First-principles data

According to r2SCAN, HfPdAu2 (Pmmn) has an average volume per atom of 17.2 A^3/atom.
According to r2SCAN, Dy2ReB6 (Pbam) has an average volume per atom of 10.8 A^3/atom.
At the r2SCAN level, orthorhombic CaAgGa (Pnma, no. 62) shows an average volume per atom of 21.9 A^3/atom.
According to r2SCAN+rVV10, monoclinic La₄BiTeSe₂ (P2/m, no. 10) has an average volume per atom of 31.5 A^3/atom.
According to r2SCAN+rVV10, rhombohedral K₃Dy₃US₈ (R3̄m, no. 166) has an average volume per atom of 27.2 A^3/atom.
According to r2SCAN, ScTa4C4 (I4/m) has an average volume per atom of 12.5 A^3/atom.
At the r2SCAN level, K2LiAgF6 (Fm-3m) shows an average volume per atom of 13.6 A^3/atom.
According to r2SCAN+U, rhombohedral RbTl₂UBr₆ (R3, no. 146) has an average volume per atom of 41.8 A^3/atom.
According to r2SCAN+rVV10, triclinic C₉H₁₀NO₁₂Pr (P1̄, no. 2) has an average volume per atom of 9.3 A^3/atom.
At the r2SCAN level, AlTi7N8 (Fm-3m) shows an average volume per atom of 9.3 A^3/atom.
According to r2SCAN, tetragonal La₂ScAl₂ (P4/mbm, no. 127) has an average volume per atom of 28.7 A^3/atom.
At the r2SCAN+U level, CaNi2(AsO4)2 (R-3) shows an average volume per atom of 11.5 A^3/atom.